{"compound": "gaseous AlH2F⁺", "system": "doublet, cation of: fluorodihydridoaluminium", "method": "ωB97X-D3(BJ)", "maximum Hirshfeld net spin (α − β) at any one hydrogen centre": 0.70, "unpaired spin population on fluorine from Hirshfeld analysis": 0.03}
{"compound": "gaseous SnH3F⁻", "system": "doublet, anion of: fluorotrihydridotin", "method": "ωB97X-D3(BJ)", "maximum Hirshfeld net spin (α − β) at any one hydrogen centre": 0.18, "unpaired spin population on fluorine from Hirshfeld analysis": 0.13}
{"compound": "gaseous GaH3(CO)⁺", "system": "doublet, cation of: carbonyltrihydridogallium", "method": "ωB97X-D3(BJ)", "maximum Hirshfeld net spin (α − β) at any one hydrogen centre": 0.32, "Hirshfeld spin density on the CO ligand": 0.02}
{"compound": "gaseous NH2F⁻", "system": "doublet, in loosely held pieces, anion of: fluoroamine", "method": "ωB97X-D3(BJ)", "maximum Hirshfeld net spin (α − β) at any one hydrogen centre": 0.05, "unpaired spin population on fluorine from Hirshfeld analysis": 0.01}